Calculated properties

Within r2SCAN+U, Ni₃PdO₆ (space group R3) (T = 300 K) is found to have a lattice thermal conductivity of 20 W/(m K), an isotopically pure lattice thermal conductivity of 21 W/(m K), a lattice thermal conductivity in 100 nm grains of 11 W/(m K), a lattice thermal diffusivity of 6.4 mm²/s, an isochoric heat capacity of 3.15 MJ/(m³ K) and a heat capacity weighted anharmonic linewidth percent of frequency of 0.86. Sr₃Zn₂P₄ (space group C2/m) (T = 600 K) was studied in DFT-r2SCAN, where its lattice thermal conductivity equals 1.7 W/(m K), its isotopically pure lattice thermal conductivity equals 1.7 W/(m K), its lattice thermal conductivity in 100 nm grains equals 1.4 W/(m K), its lattice thermal diffusivity equals 0.93 mm²/s, its isochoric heat capacity equals 1.78 MJ/(m³ K) and its heat capacity weighted anharmonic linewidth percent of frequency equals 4.7. Within DFT-r2SCAN, TlBS₂ (space group R3̄m) (T = 600 K) is found to have a lattice thermal conductivity (a) of 0.79 W/(m K), a lattice thermal conductivity (b) of 0.79 W/(m K) and a lattice thermal conductivity (c) of 0.21 W/(m K). ZnAl₂Se₃S (space group P1) (T = 300 K) was studied in DFT-r2SCAN, where its lattice thermal conductivity (a) equals 9.6 W/(m K), its lattice thermal conductivity (b) equals 9.7 W/(m K) and its lattice thermal conductivity (c) equals 11 W/(m K).